When ThKCl5 (No. 15) is calculated with r²SCAN+rVV10, the absolute value of the nuclear quadrupole coupling constant of thorium is 2946 MHz and the highest pure quadrupole resonance frequency of thorium is 869 MHz. When CaFe2O4-type Dy2BaO4 is calculated with r²SCAN, the effective mass of electrons along the crystallographic b axis is 0.38 m₀, the electron effective mass along c is 0.87 m₀ and the effective electron mass in the a direction is 1.1 m₀. We ran r²SCAN on PuAuCd2O6 (No. 12) and found that its volume is 14.8 Å3/atom. We ran r²SCAN on Cu2MgSr6 (No. 71) and found that its mean Bader atomic volume of strontium is 30.8 Å^3, its mean Bader atomic volume of magnesium is 67.0 Å^3 and its mean Bader atomic volume of copper is 44.9 Å^3. When In2ZnRh4Ni (No. 123) is calculated with r²SCAN, the number of electrons in occupied 5s states per In atom is 1.1, the mean energy of the filled indium 5s states measured from the Fermi level is -6.57 eV, the number of electrons in occupied 5p states per In atom is 2.2 and the mean energy of the filled indium 5p states measured from the Fermi level is -3.75 eV. We ran r²SCAN on MoScC2 (No. 166) and found that its DOS(E_F) is 0.43 per eV per atom. When AcLi2KCl6 (No. 146) is calculated with r²SCAN+rVV10, the heat of formation is -2.43 eV atom⁻¹. We ran r²SCAN+rVV10 on La2GeAs (No. 63) (remark: metallic, and in good metals electrons carry most of the heat) and found that its B/G is 1.77, its v_l is 4.40 km/s, its transverse acoustic velocity is 2.49 km/s, its mean acoustic wave velocity is 2.77 km/s, its Debye temperature (Θ_D) is 271 K and its lower limit of lattice thermal conductivity is 0.56 W/m·K. When BaAg2SeS (I4cm) is calculated with r²SCAN+rVV10, the Bader partial charge averaged over Ag sites is 0.31 e, the Bader partial charge averaged over Ba sites is 1.45 e, the Bader partial charge averaged over Se sites is -1.11 e and the Bader partial charge averaged over S sites is -0.96 e. When EuAtBr (No. 62) is calculated with r²SCAN+rVV10, the volume is 33.4 Å3/atom. When AgZr2Sc (No. 99) is calculated with r²SCAN, the maximum ρλ over the transport axes is 25.5 ×10⁻¹⁶ Ω m². We ran r²SCAN on Ca3SiAs4 (Pnma) and found that its calculated direct band gap is 1.48 eV.